One Kr atom in amorphous TiSi2O6 (at one cell's lowest site, centred 3.05 Å from the nearest atom of the undisturbed glass, closest contact Kr to O 3.16 Å, at rest) was studied in r²SCAN+rVV10 (remark: a learned potential made the glass), where its rigid-host harmonic ω_max of the guest equals 80 cm^-1, its 2nd highest harmonic normal-mode frequency of the gas species with the glass network fixed equals 50 cm^-1 and its ω_harm of the guest (3rd highest mode, fixed host) equals 40 cm^-1. One He atom in vitreous Sc₂O₃ (at one cell's bottleneck, in a ring of 3 Sc and 3 O atoms, centred 1.82 Å from the nearest atom of the undisturbed glass, closest contact He to Sc 1.92 Å, at the transition state) was studied in r²SCAN+rVV10 (remark: a learned potential made the glass), where its rigid-host harmonic ω_max of the guest equals 900 cm^-1 and its 2nd highest harmonic normal-mode frequency of the gas species with the glass network fixed equals 690 cm^-1. One Ar atom in vitreous GeO₂ (at one cell's bottleneck, in a ring of 7 Ge and 7 O atoms, centred 2.11 Å from the nearest atom of the undisturbed glass, closest contact Ar to O 2.73 Å, at the transition state) was studied in r²SCAN+rVV10 (remark: a learned potential made the glass), where its rigid-host harmonic ω_max of the guest equals 200 cm^-1 and its 2nd highest harmonic normal-mode frequency of the gas species with the glass network fixed equals 150 cm^-1.